With transition-state theory on PBEsol with r2SCAN+rVV10's prefactor, we obtain for a single In adatom at a B step (with a triangular microfacet) of Cu(111) (remark: the same calculation in r2SCAN+rVV10 missed its lab check on barriers; the prefactor is assumed, and may be tenfold off) a rate constant k(25 °C) per path for descent of the step by the exchange mechanism of 2.3e+08 s⁻¹, a rate constant k(100 °C) per path for descent of the step by the exchange mechanism of 1.2e+09 s⁻¹, a rate constant k(250 °C) per path for descent of the step by the exchange mechanism of 8e+09 s⁻¹ and a rate constant k(400 °C) per path for descent of the step by the exchange mechanism of 2.3e+10 s⁻¹.

With transition-state theory on RPBE with PBEsol's prefactor, we obtain for a single Zr adatom at a close-packed step on the Ta(110) surface (remark: the same calculation in r2SCAN+rVV10 missed its lab check on barriers; the prefactor is assumed, and may be tenfold off) a rate constant k(25 °C) per path for descent of the step by the exchange mechanism of 810 s⁻¹, a rate constant k(100 °C) per path for descent of the step by the exchange mechanism of 60000 s⁻¹, a rate constant k(250 °C) per path for descent of the step by the exchange mechanism of 8.2e+06 s⁻¹ and a rate constant k(400 °C) per path for descent of the step by the exchange mechanism of 1.3e+08 s⁻¹.

Calculations on a lone Ti adatom at a square-microfaceted A step on Co(0001) with transition-state theory on r2SCAN+rVV10 with RPBE's prefactor (remark: this method missed its lab check on barriers; the prefactor is assumed, and may be tenfold off) yield a rate constant k(25 °C) per path for descent of the step by the exchange mechanism of 780000 s⁻¹, a rate constant k(100 °C) per path for descent of the step by the exchange mechanism of 1.6e+07 s⁻¹, a rate constant k(250 °C) per path for descent of the step by the exchange mechanism of 5e+08 s⁻¹ and a rate constant k(400 °C) per path for descent of the step by the exchange mechanism of 3.3e+09 s⁻¹.

With transition-state theory on RPBE, we obtain for a lone Ta adatom at a square-microfaceted A step on Ni(111) (remark: the same calculation in r2SCAN+rVV10 missed its lab check on barriers; the adatom is metastable, as it's lower once it enters or rearranges the surface; the prefactor is assumed, and may be tenfold off; only a scale, as the barrier is under 3 kT) a rate constant k(25 °C) per path for descent of the step by the exchange mechanism of 1.7e+12 s⁻¹, a rate constant k(100 °C) per path for descent of the step by the exchange mechanism of 1.8e+12 s⁻¹, a rate constant k(250 °C) per path for descent of the step by the exchange mechanism of 2e+12 s⁻¹ and a rate constant k(400 °C) per path for descent of the step by the exchange mechanism of 2.1e+12 s⁻¹.

With transition-state theory on r2SCAN+rVV10, we obtain for an isolated Al adatom at an Mg-alloyed A-type step edge on Al(111) (Mg in alternate edge sites) (remark: this method missed its lab check on barriers; the adatom is metastable, as it's lower once it enters or rearranges the surface; the added element's arrangement is assumed; the prefactor is assumed, and may be tenfold off) a rate constant k(25 °C) per path for descent of the step by the exchange mechanism of 6.9e+10 s⁻¹ and a rate constant k(100 °C) per path for descent of the step by the exchange mechanism of 1.5e+11 s⁻¹.

With transition-state theory on PBEsol, we obtain for Au/Ti(0001) (single adatom, B step, triangular microfacet) (remark: the same calculation in r2SCAN+rVV10 missed its lab check on barriers; the prefactor is assumed, and may be tenfold off) a rate constant k(25 °C) per path for descent of the step by the exchange mechanism of 5.5e+07 s⁻¹, a rate constant k(100 °C) per path for descent of the step by the exchange mechanism of 4.3e+08 s⁻¹, a rate constant k(250 °C) per path for descent of the step by the exchange mechanism of 4.5e+09 s⁻¹ and a rate constant k(400 °C) per path for descent of the step by the exchange mechanism of 1.6e+10 s⁻¹.

Calculations on a single Pd adatom at a close-packed step of Pd(100) with transition-state theory on PBEsol (remark: the same calculation in r2SCAN+rVV10 missed its lab check on barriers; the prefactor is assumed, and may be tenfold off) yield a rate constant k(25 °C) per path for descent of the step by the exchange mechanism of 0.00083 s⁻¹, a rate constant k(100 °C) per path for descent of the step by the exchange mechanism of 1.1 s⁻¹, a rate constant k(250 °C) per path for descent of the step by the exchange mechanism of 4000 s⁻¹ and a rate constant k(400 °C) per path for descent of the step by the exchange mechanism of 370000 s⁻¹.

With transition-state theory on r2SCAN+rVV10, we obtain for a single Cr adatom at a close-packed step on the Pt(100) surface (remark: this method missed its lab check on barriers; the prefactor is assumed, and may be tenfold off) a rate constant k(25 °C) per path for descent of the step by the exchange mechanism of 6.2 s⁻¹, a rate constant k(100 °C) per path for descent of the step by the exchange mechanism of 1500 s⁻¹, a rate constant k(250 °C) per path for descent of the step by the exchange mechanism of 830000 s⁻¹ and a rate constant k(400 °C) per path for descent of the step by the exchange mechanism of 2.7e+07 s⁻¹.

With transition-state theory on r2SCAN+rVV10, we obtain for a lone Ag adatom at a square-microfaceted A step on Au(111) (remark: this method missed its lab check on barriers; the prefactor is assumed, and may be tenfold off) a rate constant k(25 °C) per path for descent of the step by the exchange mechanism of 4.1e+07 s⁻¹, a rate constant k(100 °C) per path for descent of the step by the exchange mechanism of 3.3e+08 s⁻¹, a rate constant k(250 °C) per path for descent of the step by the exchange mechanism of 3.5e+09 s⁻¹ and a rate constant k(400 °C) per path for descent of the step by the exchange mechanism of 1.3e+10 s⁻¹.

With transition-state theory on r2SCAN+rVV10, we obtain for a lone Cr adatom at a square-microfaceted A step on Ir(111) (remark: this method missed its lab check on barriers; the prefactor is assumed, and may be tenfold off) a rate constant k(25 °C) per path for descent of the step by the exchange mechanism of 0.00035 s⁻¹, a rate constant k(100 °C) per path for descent of the step by the exchange mechanism of 0.53 s⁻¹, a rate constant k(250 °C) per path for descent of the step by the exchange mechanism of 2300 s⁻¹ and a rate constant k(400 °C) per path for descent of the step by the exchange mechanism of 230000 s⁻¹.

With transition-state theory on r2SCAN+rVV10, we obtain for a single W adatom at a B step (with a triangular microfacet) of Re(0001) (remark: this method missed its lab check on barriers; the prefactor is assumed, and may be tenfold off) a rate constant k(25 °C) per path for descent of the step by the exchange mechanism of 0.0025 s⁻¹, a rate constant k(100 °C) per path for descent of the step by the exchange mechanism of 2.5 s⁻¹, a rate constant k(250 °C) per path for descent of the step by the exchange mechanism of 6500 s⁻¹ and a rate constant k(400 °C) per path for descent of the step by the exchange mechanism of 520000 s⁻¹.

Calculations on Ni/Zr(0001) (single adatom, B step, triangular microfacet) with transition-state theory on RPBE with PBEsol's prefactor (remark: the same calculation in r2SCAN+rVV10 missed its lab check on barriers; the adatom is metastable, as it's lower once it enters or rearranges the surface; the program warned about an electronic state; the slab's magnetism may be an artefact; the prefactor is assumed, and may be tenfold off) yield a rate constant k(25 °C) per path for descent of the step by the exchange mechanism of 1.6e+06 s⁻¹, a rate constant k(100 °C) per path for descent of the step by the exchange mechanism of 3e+07 s⁻¹, a rate constant k(250 °C) per path for descent of the step by the exchange mechanism of 8.4e+08 s⁻¹ and a rate constant k(400 °C) per path for descent of the step by the exchange mechanism of 5.4e+09 s⁻¹.

Calculations on Sn/Hf(0001) (single adatom, B step, triangular microfacet) with transition-state theory on r2SCAN+rVV10 with PBEsol's prefactor (remark: this method missed its lab check on barriers; the program warned about an electronic state; the slab's magnetism may be an artefact; the prefactor is assumed, and may be tenfold off) yield a rate constant k(25 °C) per path for descent of the step by the exchange mechanism of 9.8e+09 s⁻¹ and a rate constant k(100 °C) per path for descent of the step by the exchange mechanism of 2.8e+10 s⁻¹.